Calculated properties

At the rev-vdW-DF2//r2SCAN+rVV10 level, HfCl4 adsorbed on Si(111), with one Cl on each top Si atom (coverage 0.87 per nm², intact) (remark: not checked against measurements) shows an E_ad (negative values indicate attraction to the surface) of -0.30 eV.

According to rev-vdW-DF2//r2SCAN+rVV10, CF3COOH adsorbed on amorphous SiO2 with 4.1 F per nm² (molecularly adsorbed at 0.69 per nm²) (remark: not checked against measurements; one small patch, and a learned potential made the glass; the surface is metastable, as it has a lower form) has an E_ad (negative values indicate attraction to the surface) of -0.50 eV.

At the rev-vdW-DF2//r2SCAN+rVV10 level, SiCl2 on a free-standing MoS2 monolayer (molecularly adsorbed at 0.72 per nm²) (remark: not checked against measurements) shows an E_ad (negative values indicate attraction to the surface) of -0.49 eV.

According to RPBE-D3//r2SCAN+rVV10, ZrCp2Cl2 adsorbed on hydroxylated α-Al2O3(0001), with 15.3 bridging OH per nm² (coverage 0.73 per nm², intact) (remark: not checked against measurements) has an E_ad (negative values indicate attraction to the surface) of -1.04 eV.

At the vdW-DF2 level, C2H6 on Ru(0001) precovered with 0.25 ML O in hcp sites, (2×2) cell (molecularly adsorbed at 0.99 per nm²) (remark: not checked against measurements) shows an E_ad (negative values indicate attraction to the surface) of -0.31 eV.

At the RPA@PBEsol//r2SCAN+rVV10 level, AlMe2Cl adsorbed on a free monolayer of WS2 (molecularly adsorbed at 0.72 per nm²) (remark: not checked against measurements; counts from the monomer, though the vapour can be largely dimers) shows an E_ad (negative values indicate attraction to the surface) of -0.43 eV.

At the HSE06-D3//r2SCAN+rVV10 level, SiH2(NMe2)2 adsorbed on hydroxylated monoclinic HfO2(-111), with 2.3 terminal OH and 2.3 bridging OH per nm² (molecularly adsorbed at 0.76 per nm²) (remark: not checked against measurements; a bond of the surface opens) shows an E_ad (negative values indicate attraction to the surface) of -1.73 eV.

At the rev-vdW-DF2//r2SCAN+rVV10 level, SiMe3F adsorbed on bare Ge(100), with buckled dimers (p(2×2)) (molecularly adsorbed at 0.78 per nm²) (remark: the same calculation in r2SCAN+rVV10 missed its lab check) shows an E_ad (negative values indicate attraction to the surface) of -0.46 eV.

According to HSE06-D3//r2SCAN+rVV10, EtOH adsorbed on bare β-Si3N4(0001) (molecularly adsorbed at 0.67 per nm²) (remark: not checked against measurements; the surface is metastable, as it has a lower form; at best metastable, as a reacted form is lower in r2SCAN+rVV10) has an E_ad (negative values indicate attraction to the surface) of -0.53 eV.

At the optB88-vdW//rev-vdW-DF2 level, atomic I adsorbed on Ni/Si-terminated NiSi(111) precovered with 1.9 (Cp) per nm² (1.54 nm² cell) (remark: the same calculation in rev-vdW-DF2 missed its lab check on clean surfaces) shows an adsorption energy, with more negative values meaning stronger binding of -2.97 eV.

At the optB88-vdW//rev-vdW-DF2 level, AlCl adsorbed on Al/Ni-terminated NiAl(110) precovered with 10.7 O per nm² (0.94 nm² cell) (remark: the same calculation in rev-vdW-DF2 missed its lab check on clean surfaces) shows an adsorption energy, with more negative values meaning stronger binding of -3.77 eV and an adsorption energy penalty vs. the clean surface (positive = weaker binding) of -1.51 eV.

At the RPBE//rev-vdW-DF2 level, [AlI(CH3CH(CH2)CH3)2] adsorbed on Al3Ti(110) terminated by a layer of Al atoms (remark: the same calculation in rev-vdW-DF2 missed its lab check; some starts fell apart, so it may be short-lived) shows an adsorption energy, with more negative values meaning stronger binding of -0.03 eV and an energy of formation from Al(s), CH4(g), HI(g) and H2(g) of 5.31 eV.